| Crystal | Symmetry | Case | expt. | Functional | Remark | Result |
|---|---|---|---|---|---|---|
| MoAg | P21/m | - | - | DFT-r2SCAN | - | density of states within about 0.2 eV of the Fermi level 0.498 states/eV per atom; Drude plasma energy (mean over directions) 5.134 eV; resistivity times mean free path, ρλ (mean over directions) 11.43 10⁻¹⁶ Ω m² |
| VRu2Zn | P4/mmm | -0.5% uniaxial strain along [110] | - | SCAN | - | density of states within about 0.2 eV of the Fermi level 0.634 states/eV per atom; mean Fermi velocity 3.712 10⁵ m/s |
| P4SbY5 | Immm, #71 | under +4.5% shear between [010] and [001] | - | DFT-HSE06 | - | density of states within about 0.2 eV of the Fermi level 0.078 states/eV per atom; energy relative to the unstrained cell 6.717 meV/atom; shear stress 1.974 GPa |
| SrCu2Al3 | P6/mmm | - | - | r2SCAN+rVV10 | - | density of states within about 0.2 eV of the Fermi level 0.291 states/eV per atom |
| Ti5W | Cmmm, #65 | - | - | DFT-r2SCAN | - | density of states within about 0.2 eV of the Fermi level 1.348 states/eV per atom |
| AgCuRuTa | Pmmm, #47 | - | - | HISS | - | density of states within about 0.2 eV of the Fermi level 0.548 states/eV per atom; mean Fermi velocity 4.011 10⁵ m/s |
| Ti4CuAg | P4/mmm | - | - | DFT (LDA) | - | density of states within about 0.2 eV of the Fermi level 0.662 states/eV per atom |
| CGe3Si2 | I-4m2, #119 | (001)-plane biaxial strain: +1%, cell clamped out of plane | - | GFN1-xTB (tight binding) | - | density of states within about 0.2 eV of the Fermi level 0.049 states/eV per atom; energy relative to the unstrained cell 2.574 meV/atom; mean in-plane stress, positive in tension 2.081 GPa |
| Sr3BiO | Pm-3m | - | - | DFT-r2SCAN | - | density of states within about 0.2 eV of the Fermi level 0.530 states/eV per atom |
| Heusler Co2GaMn | - | under uniaxial strain of -0.8% in the [110] direction | unstrained Co2GaMn (L21, Fm-3m): ordered moment = 3 μB (for Mn) | LDA+SOC | - | density of states within about 0.2 eV of the Fermi level 0.580 states/eV per atom; largest spin moment on one atom 2.584 μB; largest orbital moment on one atom, in size 0.019 μB |
| HfZr2Ag | P4/mmm | - | - | DFT (LDA) | - | density of states within about 0.2 eV of the Fermi level 0.734 states/eV per atom; mean Fermi velocity 2.983 10⁵ m/s |
| Cu3O | P-31m | at 12 GPa | - | r2SCAN-L | - | density of states within about 0.2 eV of the Fermi level 0.216 states/eV per atom |
| CsCl-type cobalt monosilicide | - | (001) in-plane biaxial strain of -1.5% | - | DFT-PBEsol | - | density of states within about 0.2 eV of the Fermi level 0.702 states/eV per atom; mean Fermi velocity 3.220 10⁵ m/s; spin polarisation near the Fermi level -38.05 %; largest spin moment on one atom 0.483 μB; energy relative to the unstrained cell -3.757 meV/atom; mean in-plane stress, positive in tension 1.521 GPa |
| HfVW | P3m1, #156 | lattice parameters set to TiVW values | - | TM | - | density of states within about 0.2 eV of the Fermi level 1.086 states/eV per atom; mean Fermi velocity 3.338 10⁵ m/s |
| WNb3C3 | R3m | - | - | MS0 | - | density of states within about 0.2 eV of the Fermi level 0.357 states/eV per atom |
| N2VW | Pmm2, #25 | - | - | DFT (LDA) | - | density of states within about 0.2 eV of the Fermi level 0.447 states/eV per atom; mean Fermi velocity 4.032 10⁵ m/s; shear modulus (Hill average) 258.0 GPa; Young's modulus (Hill average) 638.9 GPa; Poisson's ratio (Hill average) 0.238; longitudinal speed of sound in a polycrystal 7.924 km/s |
| V2CAl | R-3m | - | - | DFT (LDA) | - | density of states within about 0.2 eV of the Fermi level 0.835 states/eV per atom; mean Fermi velocity 2.443 10⁵ m/s |
| AlMg6Sn | Amm2, #38 | - | - | DFT-HSE06 | doubtful: the k-mesh, or the interpolation on it, may be too coarse | density of states within about 0.2 eV of the Fermi level 0.344 states/eV per atom |
| CuLa4Ru | Cmmm, #65 | lattice parameters set to La4RuIr values | - | HSEsol | - | density of states within about 0.2 eV of the Fermi level 1.148 states/eV per atom |
| Heusler Co2GeTi | - | - | - | WC | - | density of states within about 0.2 eV of the Fermi level 0.352 states/eV per atom; mean Fermi velocity 2.843 10⁵ m/s; spin polarisation near the Fermi level 47.17 %; largest spin moment on one atom 1.017 μB |
| AsBaHHg | P4/nmm, #129 | (001)-plane biaxial strain: -1.5%, cell clamped out of plane | - | HSE03 | doubtful: it relaxed to a cell whose proportions differ from the given one's by over 8% | density of states within about 0.2 eV of the Fermi level 0.065 states/eV per atom; energy relative to the unstrained cell 3.668 meV/atom; mean in-plane stress, positive in tension -1.778 GPa |
| GaHfIr2 | I4/mmm, #139 | (001) in-plane biaxial strain of -0.8% | - | DFT-PBEsol | - | density of states within about 0.2 eV of the Fermi level 0.245 states/eV per atom; mean Fermi velocity 8.515 10⁵ m/s; energy relative to the unstrained cell 2.070 meV/atom; mean in-plane stress, positive in tension -2.568 GPa |
| dithallium selenide (Tl2Se) | P-3m1, #164 | - | - | DFT-PBEsol | - | density of states within about 0.2 eV of the Fermi level 0.088 states/eV per atom |
| AgAl6Ti | P4/mmm, #123 | lattice parameters set to TiCuAl6 values | - | DFT-PBEsol | - | density of states within about 0.2 eV of the Fermi level 0.573 states/eV per atom |
| Ta3VC2 | Pm | - | - | SCAN | - | density of states within about 0.2 eV of the Fermi level 0.298 states/eV per atom |
| GaNbPt6 | P4/mmm, #123 | - | - | DFT-HSE06 | - | density of states within about 0.2 eV of the Fermi level 0.146 states/eV per atom |
| PtSn2 | I4/mcm, #140 | - | - | DFT (LDA) | - | density of states within about 0.2 eV of the Fermi level 0.506 states/eV per atom |
| Sc3SeTe2 | P-3m1, #164 | - | - | DFT-PBEsol | - | density of states within about 0.2 eV of the Fermi level 0.757 states/eV per atom; shear modulus (Hill average) 35.46 GPa; Young's modulus (Hill average) 91.94 GPa; elastic constant C11 120.8 GPa; elastic constant C12 39.84 GPa; elastic constant C13 63.40 GPa |
| HfTaNbC2 | Imm2 | +2% biaxial strain in the (001) plane | - | r2SCAN+SOC | - | density of states within about 0.2 eV of the Fermi level 0.309 states/eV per atom |
| HfMo3V2 | Cmmm, #65 | - | - | DFT-r2SCAN | - | density of states within about 0.2 eV of the Fermi level 0.997 states/eV per atom; Drude plasma energy (mean over directions) 6.722 eV; resistivity times mean free path, ρλ (mean over directions) 6.311 10⁻¹⁶ Ω m² |
| AlB2-type HfB2 | P6/mmm | +2% uniaxial strain along [1-100], other dimensions held | - | DFT-PBEsol | - | density of states within about 0.2 eV of the Fermi level 0.098 states/eV per atom; energy relative to the unstrained cell 7.246 meV/atom; uniaxial stress, positive in tension 11.64 GPa |
| PtGa | P63/mmc | on the lattice of PtSn | - | DFT-r2SCAN | - | density of states within about 0.2 eV of the Fermi level 0.320 states/eV per atom; mean Fermi velocity 8.236 10⁵ m/s; Drude plasma energy (mean over directions) 6.054 eV; Drude plasma energy (in the basal plane) 6.580 eV; Drude plasma energy (along c) 4.834 eV; resistivity times mean free path, ρλ (mean over directions) 13.40 10⁻¹⁶ Ω m² |